The reaction RuO4 → RuO4* (in which the surface's N-Si bond parts) on a-Si$_{3}$N$_{4}$ surface at coverages of 4.3 nm⁻² for F and 4.3 nm⁻² for NH (1.16 nm² cell) was studied in r2SCAN+rVV10 (remark: one patch of a glass that a learned potential made; the slab has a lower form), where its Bader partial charge on the reacting N atom in the transition-state structure equals -2.17 e, its Bader partial charge on the reacting Si atom in the transition-state structure equals 3.21 e and its Bader partial charge on the reacting O atom in the transition-state structure equals -0.95 e.